Calculated properties

| crystal | system | theory | remark | transition-state energy relative to that on the clean surface, both referenced to the gas phase [eV] |
|---|---|---|---|---|
| the reaction RuCp2* → Ru(cyclo[CCHCHCHCH])(Cp)* + H* on Ru(0001) precovered with 7.5 NH per nm² | 1.59 nm² cell | RPBE//rev-vdW-DF2 | it binds differently on the clean surface | 0.78 |
| the reaction TiCl3* → TiCl2* + Cl* on Si-terminated C54-TiSi2(111) precovered with 13.2 Si per nm² | 1.36 nm² cell | optB88-vdW//rev-vdW-DF2 | the same calculation in rev-vdW-DF2 missed its lab check on clean surfaces' barriers; the search may have missed a lower arrangement of the layer; the clean surface's value is doubtful | 0.15 |
| dissociation of adsorbed HCl into Cl* and H* on Rh(111) at a Cl precoverage of 7.0 nm⁻² | 1.01 nm² cell | optB88-vdW//rev-vdW-DF2 | the same calculation in rev-vdW-DF2 missed its lab check on clean surfaces' barriers; it binds differently on the clean surface; the clean surface's value is doubtful | 0.50 |
| reaction ScCl3* + Al* → ScCl2* + AlCl* on Al/Sc-terminated Al3Sc(111) precovered with 16.4 Al per nm² | 1.16 nm² cell | r2SCAN+rVV10//rev-vdW-DF2 | the same calculation in rev-vdW-DF2 missed its lab check on clean surfaces' barriers; the surface itself rearranges; the layer rearranges into a lower form than its reference | 0.75 |
| reaction Mo(C6H6)2* + O* → Mo(cyclo[CCHCHCHCHCH])(C6H6)* + OH* on Mo(110) precovered with 9.1 O per nm² | 1.75 nm² cell | RPBE//rev-vdW-DF2 | the barrier may be far too high, as the path may not begin at the reactant's lowest pose; the clean surface's cell may differ in width | 1.28 |
| dissociation of Ir(acac)3* into Ir(acac)2* and acac* on Ir(111) with 5.0 preadsorbed O atoms per nm² | 1.61 nm² cell, acac: acetylacetonate | rev-vdW-DF2 | this method missed its lab check on clean surfaces' barriers; the clean surface was searched harder than the layer; DFT didn't follow the whole path; the clean surface's value is doubtful | 0.40 |
| the reaction AlH3(N(CH3)3)* → AlH3* + N(CH3)3* on Al/Ni-terminated NiAl(110) precovered with 2.4 acac per nm² | 1.64 nm² cell, acac: acetylacetonate | optB88-vdW//rev-vdW-DF2 | the same calculation in rev-vdW-DF2 missed its lab check on clean surfaces' barriers; the clean surface's cell may differ in width; the clean surface's value is doubtful | -0.28 |
| reaction Co(CO)2* → Co(CO)* + CO* on Co/Si-terminated CoSi(100) precovered with 8.5 SiCl per nm² | 1.17 nm² cell | RPBE//rev-vdW-DF2 | the layer rearranges into a higher form than its reference, and a lower one may exist; the search may have missed a lower arrangement of the layer; only an estimate, as no saddle converged; the clean surface's value is doubtful | 1.84 |
| reaction AlH3(N(CH3)3)* → AlH2(N(CH3)3)* + H* on Al-terminated θ-CuAl2(001) precovered with 1.1 dmap per nm² | 1.83 nm² cell, dmap: 1-dimethylamino-2-propoxide | RPBE//rev-vdW-DF2 | the surface itself rearranges; the clean surface's cell may differ in width | 0.17 |
| the reaction Ta((CH3)3CN)(N(CH3)2)3* → Ta((CH3)3CN)(CH3NCH2)(N(CH3)2)2* + H* on Al-terminated Al3Ta(110) precovered with 15.1 H per nm² | 1.86 nm² cell | rev-vdW-DF2 | this method missed its lab check on clean surfaces' barriers; it binds differently on the clean surface | 2.00 |
| SiHCl3* → SiCl3* + H* on O-precovered, Si-terminated tetragonal MoSi2(112) (12.1 O/nm²) | 1.24 nm² cell | rev-vdW-DF2 | this method missed its lab check on clean surfaces' barriers; the layer has a lower arrangement that the search missed; the surface itself rearranges; may include a further rebuilding of the surface; only an estimate, as no saddle converged; it binds differently on the clean surface | 0.30 |
| SiH2Cl2* dissociation to SiHCl2* + H* over Si-precovered, Si-terminated CoSi2(111) (16.1 adatoms/nm²) | 1.12 nm² cell | optB88-vdW//rev-vdW-DF2 | the same calculation in rev-vdW-DF2 missed its lab check on clean surfaces' barriers; the clean surface's value is doubtful; it binds differently on the clean surface | 0.31 |
| H loss from adsorbed SiH3Cl to give SiH2Cl* and H* on the Ni/Si termination of NiSi(111) in the presence of preadsorbed Si (2.6 atoms nm⁻²) | 1.16 nm² cell | optB88-vdW//rev-vdW-DF2 | the same calculation in rev-vdW-DF2 missed its lab check on clean surfaces' barriers; the clean surface's value is doubtful; it binds differently on the clean surface | 0.15 |
| reaction cyclo[CCCHCHCH]* → CHCHCHCC* on Al-terminated RuAl(100) precovered with 5.6 Cl per nm² | 1.07 nm² cell | RPBE//rev-vdW-DF2 | the search may have missed a lower arrangement of the layer | 0.78 |